First-principles data

Q: What does PBEsol on HSE06 geometries give for a nearest-neighbor O_i–Sn_Si pair in quartz (silicon(IV) oxide) in P3221 (charge +1, spin 1/2, about C1 symmetry, nucleus: Si with 4 O at 1.59 to 1.62 Å, 5.17 Å from the atom with the most spin) (remark: the isotropic part lacks core polarization)?
A: The isotropic ²⁹Si hyperfine coupling a is 0.53 MHz and the axial ²⁹Si hyperfine coupling b (A∥ = a + 2b) is -0.14 MHz.